Task: estimate the PET-MAD-S 1.6+D3(BJ) (machine-learned potential) result for SSb2Te2 in R3m, rhombohedral (+0.5% biaxial strain in the (0001) plane).
Answer: volume 29.7 Å^3/atom